First-principles data

| crystal | space group | case | theory | result |
|---|---|---|---|---|
| tetragonal CaIn2Se4 (calcium indium selenide) | I422 | - | r²SCAN+D3(BJ)-ATM | lowest zone-center optical phonon frequency (negative if imaginary) 24.86 cm-1; orientationally averaged electronic relative permittivity εr,∞ 6.702; isotropically averaged refractive index n(λ → ∞) 2.589; birefringence Δn (ne − no) 0.372 |
| Sc3GeSe2 | Immm | - | MACE-MPA-0 (machine-learned potential) | lowest zone-center optical phonon frequency (negative if imaginary) 93.75 cm-1 |
| monoclinic K3PSe3S | Cm | - | DFT (PBEsol) | lowest zone-center optical phonon frequency (negative if imaginary) 48.23 cm-1; orientationally averaged electronic relative permittivity εr,∞ 4.257; isotropically averaged refractive index n(λ → ∞) 2.063 |
| cubic NaAg3TiS4 (sodium silver titanium sulfide) | P-43m | - | r2SCAN meta-GGA | lowest zone-center optical phonon frequency (negative if imaginary) 34.40 cm-1; orientationally averaged electronic relative permittivity εr,∞ 5.012; isotropically averaged refractive index n(λ → ∞) 2.239; birefringence Δn (ne − no) 0.000 |
| Sn3Se2Te | P21/m | - | DFT (PBEsol) | lowest zone-center optical phonon frequency (negative if imaginary) 28.95 cm-1 |
| trigonal TiHf2Se3Te3 | P3m1 | +3% strain applied along the [11-20] axis | rVV10 | lowest zone-center optical phonon frequency (negative if imaginary) 17.72 cm-1 |
| triclinic NiO2F2 | P-1 | -2.4% strain applied along the [010] axis | r²SCAN+rVV10 | lowest zone-center optical phonon frequency (negative if imaginary) 164.9 cm-1 |
| monoclinic TlAuI2 (thallium gold iodide) | C2/m | - | DFT (PBEsol) | lowest zone-center optical phonon frequency (negative if imaginary) 27.56 cm-1; orientationally averaged electronic relative permittivity εr,∞ 6.548; isotropically averaged refractive index n(λ → ∞) 2.559 |
| cubic RbRaF6 (rubidium radium fluoride) | Pm-3 | uniaxial strain ∥ [001]: +2%, transverse dimensions constant | r2SCAN meta-GGA | lowest zone-center optical phonon frequency (negative if imaginary) 68.39 cm-1 |
| orthorhombic CdZn2Se2Te | Cmc2_1 | - | DFT-LDA | lowest zone-center optical phonon frequency (negative if imaginary) 40.43 cm-1 |
| orthorhombic Y2WN4 (yttrium tungsten nitride) | Fddd | - | PET-MAD-S 1.6+D3(BJ) (machine-learned potential) | lowest zone-center optical phonon frequency (negative if imaginary) 87.96 cm-1 |
| rhombohedral Ga3In2P3Sb2 | R3m | - | MACE-MPA-0 (machine-learned potential) | lowest zone-center optical phonon frequency (negative if imaginary) 28.04 cm-1 |
| orthorhombic Rh3PtAl4 intermetallic | Pmmm | - | HSE12 | lowest zone-center optical phonon frequency (negative if imaginary) 98.72 cm-1 |
| MgCdO2 | I-42d | - | SevenNet-0 (machine-learned potential) | lowest zone-center optical phonon frequency (negative if imaginary) 100.4 cm-1 |
| Mg2Hg2SSe3 | P3m1 | on the lattice of Cd2Hg2SSe3 | MACE-MPA-0 (machine-learned potential) | lowest zone-center optical phonon frequency (negative if imaginary) 25.51 cm-1 |
| β-Sn | - | -1% strain applied along the [001] axis | PET-MAD-S 1.6 (machine-learned potential) | lowest zone-center optical phonon frequency (negative if imaginary) 39.14 cm-1 |
| rock-salt PbTe | Fm-3m | +2.25% strain applied along the [110] axis | r2SCAN meta-GGA | lowest zone-center optical phonon frequency (negative if imaginary) -27.86 cm-1 |
| monoclinic NbTaCSe2 | C2/m | - | rVV10 | lowest zone-center optical phonon frequency (negative if imaginary) 94.81 cm-1 |
| hexagonal Hf4SiC2As | P-6m2 | - | DFT (PBEsol) | lowest zone-center optical phonon frequency (negative if imaginary) 71.03 cm-1; ρph(300 K) in the ab plane 19.80 uOhm cm; phonon-limited resistivity along the c axis at room temperature 46.83 uOhm cm; λep 0.264; mean free path of electrons at room temperature 9.397 nm |
| monoclinic ZnAg2SiSSe3 | Cm | - | DFT (PBEsol) | lowest zone-center optical phonon frequency (negative if imaginary) 39.92 cm-1 |
| tetragonal Sc2TiInO (scandium titanium indium oxide) | P4/mmm | - | HSE06 hybrid DFT | lowest zone-center optical phonon frequency (negative if imaginary) 135.7 cm-1 |
| tetragonal NbAu3 intermetallic | P4/mmm | - | PET-OMat-S (machine-learned potential) | lowest zone-center optical phonon frequency (negative if imaginary) 54.97 cm-1 |
| orthorhombic Sc2ZrS4 (scandium zirconium sulfide) | Cmmm | - | MACE-MPA-0 (machine-learned potential) | lowest zone-center optical phonon frequency (negative if imaginary) 93.79 cm-1 |
| B3 ZnO | - | -1.2% strain applied along the [001] axis | Tersoff (force field) | lowest zone-center optical phonon frequency (negative if imaginary) 613.6 cm-1 |